DFT results

With LDA, we obtain for a neutral C vacancy (next to 1 Nb and 5 Zr) in Zr3NbC4 (space group Cmmm) (32-atom cell, from the pure elements) (remark: doubtful: it includes the strain energy of another functional's geometry) a formation energy of 1.09 eV.